formula; space group; system; functional; result
C2 N5 Nb2 W5; P-6m2; Zr_W defect (site 1 of 3), 6.67% Zr; DFT-LDA; density of states within about 0.4 eV of the Fermi level 0.293 states/eV per atom
Hf1 Mn2 P2; I4/mmm; (1 0 0) face, 3.8 Å film; PBEsol+DMFT; calculated band gap 0.00 eV